Calculated properties

Within HSE06 hybrid DFT, Nd₂O₅C (space group Cmcm) (remark: 4f moments left out) is found to have a net magnetic moment μ of 0.0 μB/atom.

Y₂SeCl₂ (space group R3̄m) was studied in r²SCAN+D4, where its bulk modulus B equals 27 GPa.